With DFT (PBEsol), we obtain for triclinic Cs₂Ge₂TeSeS₄ [P1] an ε_s of 9. Calculations on orthorhombic hafnium vanadium silicide (HfV₂Si₆) [C222] with HSE06 hybrid DFT yield a calculated bandgap energy of 0.0 eV.